pristine AlN(10-10), ordered monolayer of the thiol C11H22S (R-SH → RS* + H*, R = undec-10-enyl, H* on a surface anion); optB88-vdW on rev-vdW-DF2 geometries (remark: this kind of calculation missed its lab check); surface coverage that minimizes the energy per molecule (out of 2.59, 3.24 and 4.32): 3.24 molecules/nm²
monoclinic Ga2O3, Ti-on-Ga substitution (Ti_Ga), charge 0, spin 1/2, on the Ga site with 6 O at a mean 2.00 Å, about Cs symmetry, nucleus: Ga with 4 O at 1.82 to 1.86 Å, 3.32 Å from the atom with the most spin, mean of 2 alike; DD-PBE0 on HSE06 geometries (remark: rough, as it's sensitive to the k-mesh; the isotropic part lacks core polarization); A_iso(⁶⁹Ga): 41.8 MHz; dipolar hyperfine coupling T(⁶⁹Ga) (A∥ = A_iso + 2T): 1.36 MHz